DFT results

Mg$_{3}$Cd$_{3}$Se$_{5}$Te [P3m1]
functional: DFT (r2SCAN)
CBM effective mass: 0.16 m₀

K2SCl4 [I4/mmm]
functional: DFT (r2SCAN)
CBM effective mass: 0.84 m₀

GeSiS$_{2}$Se$_{2}$ [C2]
functional: DFT (r2SCAN)
CBM effective mass: 0.75 m₀

Sc$_{2}$CaO$_{4}$ [Fd$\bar{3}$m]
functional: DFT (r2SCAN)
CBM effective mass: 0.88 m₀

CaNaP [P$\bar{6}$2m]
functional: DFT (LDA)
CBM effective mass: 0.29 m₀

Al$_{4}$P$_{3}$As [P3m1]
functional: HLE17
CBM effective mass: 0.40 m₀

BaSbAsO$_{6}$ [P312]
functional: OFR2
CBM effective mass: 0.43 m₀

WHgO$_{4}$ [I4$_{1}$/a]
functional: DFT (LDA)
CBM effective mass: 0.54 m₀